{"compound": "[Ru(C6H15NO3)(H2O)3]³⁺(aq)", "system": "octahedral, doublet, ligand bound by 2 alcohol OH and 1 amine N, protonated at alcohol O and coordinated alcohol O ×2; ligand, in any protonation state: triethanolamine", "method": "B3LYP-D4/C-PCM with no outer waters", "shortest bond length from Ru to the ligand's alcohol OH [Å]": 2.002, "longest bond length from Ru to the ligand's alcohol OH [Å]": 2.017, "r(Ru–N_amine) [Å]": 2.136, "distance from Ru to the nearest coordinated water oxygen [Å]": 2.052, "maximum Ru–O(water) bond length [Å]": 2.137}